At the DFT-PBEsol level, Ni on Ag's site in Ag in Fm-3m (remark: this method missed its lab check) shows a hydrostatic strain-induced shift in formation energy at ΔV/V = -1.5% of -73 meV, a hydrostatic strain-induced shift in formation energy at ΔV/V = +1.5% of 69 meV, a formation energy relative to the unstrained crystal at -2% biaxial strain in the (111) plane of -99 meV, a formation energy relative to the unstrained crystal at +2% biaxial strain in the (111) plane of 115 meV, a change in defect formation energy at -1% strain under uniaxial stress along [100] of -7 meV and a change in defect formation energy at +1% strain under uniaxial stress along [100] of 8 meV.
According to DFT (r2SCAN), a Hf vacancy in HfO₂ in Pca2₁ (most stable geometry for each charge state) (remark: not checked against measurements) has a minimum eigenvalue of the elastic dipole tensor P(q = -2), electron chemical potential at the VBM (positive for a defect that expands the host) of -2.5 eV, a P2 (principal elastic dipole components ordered P1 ≤ P2 ≤ P3, positive = expansive), q = -2, EF = E_VBM of 8.2 eV and a largest principal value of the elastic dipole tensor in charge state -2 with the Fermi level at the VBM (positive for lattice expansion) of 17.9 eV.
At the LAK on r2SCAN geometries level, an O atom (bonded to 2 Ga and 2 Zn; 3.09 Å from the defect) at an O vacancy holding one H (charge -1; as H on metal; the missing O was bonded to 2 In and 2 Zn; nearest metals Zn at 1.7 Å, Zn at 1.9 Å, In at 2.7 Å, In at 2.7 Å and Ga at 3.2 Å) in a-InGaZnO₄ model prepared by cooling at 270 K/ps (remark: such values missed their lab check; a learned potential made the glass; metals trap two of the electrons, and in HSE06 such forms are almost never as stable as charge +1; includes a lasting rearrangement of the glass) shows an oxygen-17 quadrupolar coupling C_Q of -2.43 MHz.
According to RPBE, C incorporated on the Si sublattice in CoSi in P2₁3 (remark: not checked against measurements) has an E_f − E_f,min for C sites, Co-rich limit bounded by zero native defect formation energy of 0.00 eV, an E_f − E_f,min for C sites, Si-rich limit bounded by zero native defect formation energy of 0.64 eV and a defect formation energy relative to the lowest-energy C site, with chemical potentials halfway between their extremes of 0.00 eV.
At the ωB97M-V//ωB97X-D3(BJ) level, loss of Cl⁻ from gaseous InClBr₂⁻ to give InBr₂ (remark: not checked against measurements) shows a 0 K dissociation energy of 2.50 eV.
At the LAK + defect scattering theory level, interstitial H in ZrAl₃ in I4/mmm (D0_23 structure) (remark: not checked against measurements) shows an average residual resistivity per at.% over crystal directions, dilute limit of 2.57 μΩ cm per at.%.
According to B2GP-PLYP-D3(BJ)//ωB97X-D3(BJ), gaseous SiHCl (name: chlorosilylene) has an ionisation energy (vertical) of 9.37 eV, a first adiabatic ionization energy of 9.01 eV and an adiabatic electron affinity (EA_a) of 1.12 eV.
At the RPBE on r2SCAN geometries level, Cu incorporated on the Mo sublattice in MoN in Pnma (remark: not checked against measurements; the perfect host can distort, which makes this less sure) shows a dissolution energy of Cu with elemental bulk Cu and Mo as reference states of 1.86 eV.